Q: What does PBEsol give for the band of the umbrella of CH3 bonded to C (3 modes per cell) at the reacting site before the step O-H* + O-SiH2(NHtBu)* → (O)2SiH2* + tBuNH2 (earlier: SiH2(NHtBu)2 binds at O-H and loses NHtBu as tBuNH2) on amorphous InGaZnO₄ with 6.9 OH/nm² (cell covering 1.2 square nanometres) (remark: such values missed their lab check in r2SCAN+rVV10; one small patch, and a learned potential made the glass)?
A: The harmonic band position averaged over modes with intensities as weights is 1330 cm⁻¹.

Task: estimate the PBEsol result for the band of the Hf-O stretch of OH bonded to two Hf (mixed with the antisymmetric Hf-O stretch of O bonded to three Hf; bend of OH bonded to two Hf; one mode per cell) at the reacting site before the step O-H* + (O)2HfCl2* → (O)3HfCl* + HCl (earlier: HfCl4 binds at O-H and loses Cl as HCl, then the grafted group loses Cl as HCl to another O-H; one surface proton had also moved) on hydroxylated m-HfO₂(001) surface at a bridging OH coverage of 7.6 nm⁻² (cell covering 1.1 square nanometres) (remark: such values missed their lab check in r2SCAN+rVV10; less sure, as it couples to atoms that were held).
Answer: harm. freq. 413 cm⁻¹

Q: What does r2SCAN give for a Pt_Hf center in HfZrO₄ (Cmmm)?
A: The QTAIM charge of the Pt atom with the defect in the +2 charge state is 2.01 e, the QTAIM charge of the Pt atom with the defect in the +1 charge state is 1.87 e, the QTAIM charge of the Pt atom with the defect in the 0 charge state is 1.69 e, the QTAIM charge of the Pt atom with the defect in the -1 charge state is 1.38 e, the QTAIM charge of the Pt atom with the defect in the -2 charge state is 0.96 e and the QTAIM charge of the Pt atom with the defect in the -4 charge state is 0.01 e.

Q: What does transition-state theory on RPBE//r2SCAN+rVV10 give for the etch step (*Ge)2GeF2 + Cl2(g) → (*Ge)GeClF2 + *GeCl (Cl2 breaking the Ge-Ge back bond; once the site has reacted with 1 F2) on F-terminated Ge(111) with one F per top-layer Ge atom (simulation cell with a 1.25 nm² cross-section parallel to the surface) (remark: r2SCAN+rVV10 missed its lab check on barriers; a lower path may exist; an adsorbed atom starts beneath the surface)?
A: The log10 r (r in s⁻¹ per free site) from the gas phase at 1 Torr, 25 °C is -14.7, the log10 r (r in s⁻¹ per free site) from the gas phase at 1 Torr, 250 °C is -7.3 and the log10 r (r in s⁻¹ per free site) from the gas phase at 1 Torr, 600 °C is -3.3.

Q: What does rev-vdW-DF2 give for the band of the Si-O stretch of OH bonded to Si (mixed with the bend of OH bonded to Si; motion of the slab's own bonds; 9 modes per cell) at the reacting site before the step O-H* + Hf(OiPr)4 → O-Hf(OiPr)3* + iPrOH on hydroxylated (101) face of α-cristobalite SiO₂ with 4.9 OH nm⁻² present as single silanols (cell covering 1.6 square nanometres)?
A: The mean length of the bonds involved in the stretch is 1.645 angstrom.

Task: estimate the B2GP-PLYP-D3(BJ)//ωB97X-D3(BJ) result for the gas-phase dissociative electron attachment e⁻ + YCl3(PMe3) → YCl3⁻ + PMe3 (remark: not checked against measurements).
Answer: reaction threshold energy from thermochemistry at 0 K 0.10 eV

Task: estimate the RPBE//r2SCAN+rVV10 result for the etch step (*Si)SiCl3 + Cl(g) → *Si• + SiCl4(g) (Cl• breaking the last Si-Si back bond; once the site has reacted with 2 HCl) on H-terminated Si(100)-(2×1), one H per dimer atom (simulation cell with a 1.18 nm² cross-section parallel to the surface) (remark: r2SCAN+rVV10 missed its lab check on barriers; a barrierless path may exist; semilocal DFT tends to lower or remove radicals' barriers; the path was followed in a higher electronic state).
Answer: barrier height measured from the adsorbed state 0.36 eV, reverse activation barrier relative to the adsorbed products 2.99 eV and overall energy barrier, desorption included (largest energy rise from any state to any later state) 0.36 eV

Q: What does G₀W₀@r2SCAN + r2SCAN relaxation energies give for Pt on La's site in hexagonal La2O3 (P-3m1) (remark: spin-orbit coupling matters here, and is left out; less sure for a partly filled d or f shell; r2SCAN misplaces the host's 4f levels; the host's gap may be too narrow; not converged with the cell's size; not checked against measurements)?
A: The transition level ε(2+/1+) measured from the VBM is 0.81 eV, the transition level ε(1+/1-) measured from the VBM is 1.79 eV and the transition level ε(1-/3-) measured from the VBM is 3.47 eV.

Q: What does HSE06 give for a nearest-neighbor La_Zr–Ti_Zr pair in monoclinic ZrO₂ (charge -2, spin 1/2, about C1 symmetry, nucleus: O with 1 Ti at 2.02 Å and 2 Zr at 2.02 to 2.14 Å, 2.02 Å from the atom with the most spin)?
A: The isotropic hyperfine parameter a for ¹⁷O is 2.41 MHz, the axial component of the ¹⁷O hyperfine tensor, (A∥ − A_iso)/2 is -1.70 MHz, the CQ(¹⁷O) is -0.56 MHz, the η_EFG is 0.86, the Voronoi spin population of the atom is 0.010 electrons and the net p-electron spin within the atom's projector augmented-wave sphere is -0.003 electrons.

Task: estimate the HSE06 on r2SCAN geometries result for a Ga atom (bonded to 5 O; 3.09 Å from the defect) at an O vacancy with two H 4.0 and 5.8 Å away (charge +2; as one H on metal and a hydroxyl; the missing O was bonded to 3 Ga; the metals nearest to the vacant site are Ga at 2.1 Å, Ga at 2.2 Å, Ga at 2.6 Å, Ga at 2.8 Å and Ga at 3.0 Å) in amorphous ternary oxide containing indium and gallium in a mole ratio of 1 to 5 (remark: such values missed their lab check; a learned potential made the glass; includes a lasting rearrangement of the glass).
Answer: ⁷¹Ga NMR quadrupolar coupling parameter C_Q 10.5 MHz

Task: estimate the DD-r2SCAN result for a Rh_In center in InP (spin magnetic moments of 0 and 1 μB in charge states +2 and +1, respectively) (remark: such values missed their lab check).
Answer: classical (Franck-Condon) emission energy for radiative electron capture at charge +2 1.10 eV, Franck-Condon photoionization energy for electron release from charge +1 1.45 eV and vertical photoionisation energy for hole release from charge state +2 0.38 eV

Task: estimate the r2SCAN result for Zn on Si's site in 3C-SiC (F-43m) (net spin 1 μB at charge -1 and 0 μB at charge -2).
Answer: total mass-weighted distortion ΔQ (-1/-2) 0.86 amu^½ Å and largest atomic displacement between the -1 and -2 charge states 0.08 angstrom

Task: estimate the RPBE ΔSCF on r2SCAN+rVV10 geometries result for a surface Si atom (bonded to 2 Si and 4 Ti, and to C of the adsorbate; 0.1 Å above the adsorbate-free surface's top heavy atom) beside intact adsorbed CF3 on clean C54 TiSi₂(001) surface (adsorbed at a surface density of 0.64 × 10¹⁴ per cm²) (remark: its lab check passed, but had no case like this; the thin slab distorts; the surface is metastable, as it has a lower form).
Answer: binding energy of the Si 2p3/2 photoemission line (zero at the Fermi level, calibrated using one measured line) 99.54 eV and Si 2p3/2 binding energy shift relative to the substrate peak 0.47 eV

Task: estimate the optB86b-vdW on r2SCAN geometries result for Zr diffusion via vacancies in RuTi (Pm3̄m) (starting from an Zr_Ru–V_Ru pair, whose minimum-energy arrangement puts Zr on the Ti sublattice) (remark: not checked against measurements; a structure wasn't relaxed in its final electronic state; may not be converged with the cell's size; the host rearranges differently round the pair and the lone vacancy).
Answer: solute–vacancy binding energy (positive = attractive) 0.46 eV

Task: estimate the HSE06 on r2SCAN geometries result for an O atom (bonded to 2 In and 2 Zn; 2.87 Å from the defect) at an O vacancy with one H 2.6 Å away (charge -1; as H on metal; the missing O was bonded to 3 In and 1 Zn; the metals nearest to the vacant site are Ga at 1.7 Å, In at 1.7 Å, In at 2.5 Å, In at 2.9 Å and Zn at 3.2 Å) in non-crystalline In–Ga–Zn oxide with [In]:[Ga]:[Zn] = 4:1:1 (remark: such values missed their lab check; a learned potential made the glass; metals trap two of the electrons, and in HSE06 such forms are almost never as stable as charge +1).
Answer: oxygen-17 quadrupolar coupling C_Q 2.53 MHz

Task: estimate the r2SCAN+rVV10 result for EtOH adsorbed on bare tetragonal SrTiO3(001), TiO2-ended (coverage 0.83 × 10¹⁴ cm⁻², molecular state) (remark: the real surface's reconstruction is left out).
Answer: energy cost of deforming the surface to its adsorbed geometry 0.16 eV, molecular deformation energy on adsorption 0.04 eV, interaction energy of the deformed adsorbate and surface -1.43 eV and dispersion component of the adsorption energy from the nonlocal correlation functional -0.25 eV